Formula; Symmetry; measured; Theory; Remark; Result
cubic K₃SbSe₄; #217; -; HSE06; -; computed direct band gap 2.39 eV
tetragonal Sc₅SiTe₄; #87; -; r2SCAN+rVV10; -; "elongation of the crystal's equilibrium form 1; flatness of the Wulff construction 1.03; area fraction of the dominant facet family in the Wulff shape 39 %; Wulff-averaged surface energy 0.66 J/m2; formation energy at a particle size of 5 nm -1.120 eV atom⁻¹; sphericity Ψ of the equilibrium particle shape 0.85"
triclinic VTe₇S₈O₃₂; #1; -; r²SCAN; the magnetic order is undecided; "highest magnetic moment on any atom 0.74 Bohr magnetons; saturation magnetization 0.02 T; ferromagnetic stabilization energy relative to the lowest competing magnetic order 0.0 meV per magnetic atom"
CaNiRuGe2; I-4m2; -; r²SCAN; -; total magnetic moment per atom 0.00 Bohr magnetons per atom
HgBeS2; I-42d; -; r2SCAN, Reuss's bound at 300 K; -; bulk modulus (Reuss bound) at 300 K calculated with r²SCAN 73.0 GPa
orthorhombic strontium iodide SrI₂; #61; -; r²SCAN; -; bulk modulus B0 19 GPa
rhombohedral vanadium molybdenum oxide VMo₃₁O₄₈; #146; -; r2SCAN+U; -; V/N 12.0 Å³/atom
monoclinic Zr(HF)(HNO₃)₁₅(XeF₂)₁₂(NO₃)Xe₃F₇; #8; -; HSE06; -; computed energy gap 0.49 eV
Ti2MoSi6; C222; -; r²SCAN; -; "density 4.85 g/cm^3; energy relative to the most stable decomposition products 12 meV per atom; cohesive energy 5.29 eV atom⁻¹; density of states at the Fermi level 0.26 per eV per atom"
(100)-oriented monoclinic thallium copper tantalum sulfide Tl₃Cu₃Ta₂S₈ surface; #5; -; r²SCAN; -; surface energy γ 0.13 J/m2
rhombohedral bismuth selenide Bi₁₀Se₃; #166; -; HSE06+D3; -; V/N 30.7 Å³/atom
wurtzite ZnTe; #186; "ZnTe (F-43m): shear modulus 23.5 GPa; ZnTe (zincblende, F-43m): Young's modulus 64 GPa (isotropic polycrystal average)"; r²SCAN; -; "shear modulus 25 GPa; tensile modulus 64 GPa"